First-principles data

Compound & Symmetry & System & Functional & Work function [eV] \\
\hline
(110) ScRhZn4 surface & F-43m & terminated by 2 Zn, with ScRhZn2 beneath & r2SCAN meta-GGA & 4.02 \\